Calculated properties

## tetragonal ordered Mg0.5Zn0.5Se (space group P-4m2, tetragonal), N interstitial, an ordered alloy, in the growth that favours it most, with chemical potentials relative to the elements of -1.03 eV for N
r2SCAN+rVV10 with HSE06 band edges results
remark: a lower state may be missing; not checked against measurements
formation energy with Fermi level at valence band top (charge +2): 3.46 eV
formation energy with Fermi level at valence band top (charge +1): 3.18 eV
formation energy with Fermi level at valence band top (charge 0): 4.23 eV
formation energy with Fermi level at valence band top (charge -1): 5.72 eV
formation energy with Fermi level in mid gap: 4.23 eV